Calculated properties

gaseous CoH(iPr-amd), name: (N,N'-diisopropylacetamidinato)hydridocobalt
functional: PBE0-D3(BJ)//ωB97X-D3(BJ)
remark: not checked against measurements; the double hybrid and the other functionals disagree
vertical electron affinity: 0.42 eV

gaseous Ni(CO)2(N2), name: dicarbonyl(dinitrogen)nickel
functional: CCSD(T)//ωB97X-D3(BJ)
remark: not checked against measurements
vertical electron affinity: 0.50 eV
adiabatic electron affinity: 0.75 eV
anion vertical detachment energy: 0.74 eV

gaseous WCl4(OiPr)2, name: tetrachlorodiisopropoxotungsten
functional: ωB97M-V//ωB97X-D3(BJ)
remark: not checked against measurements; far from the other functionals
vertical electron affinity: 3.34 eV
adiabatic electron affinity: 3.63 eV
anion vertical detachment energy: 3.83 eV